Computed values

An Al–Al defect pair (Al(B)–Al(B)) in h-boron nitride (at the measured lattice, charge +1, spin 1/2, about C2 symmetry, nucleus: B with 3 N at 1.41 to 1.43 Å, 1.41 Å from the atom with the most spin) was studied in HSE06 hybrid DFT (remark: in a test radical the isotropic part was over 25% off the all-electron value), where its ¹¹B Fermi contact term A_iso equals -23.7 MHz and its b(¹¹B) (A∥ = a + 2b) equals 3.34 MHz.